{"formula": "chalcopyrite CuAlSe2", "xc": "r²SCAN+rVV10, quasi-harmonic to first order", "mean linear thermal expansion from 300 to 1000 K by r2SCAN [10⁻⁶/K]": 8.4, "thermal pressure coefficient at 300 K by r2SCAN [MPa/K]": 1.70, "mean Grüneisen parameter at 300 K by r2SCAN": 0.96, "mean linear thermal expansion at 300 K by r2SCAN [10⁻⁶/K]": 7.7, "thermal expansion along a at 300 K by r2SCAN [10⁻⁶/K]": 9.2, "thermal expansion along b at 300 K by r2SCAN [10⁻⁶/K]": 9.2}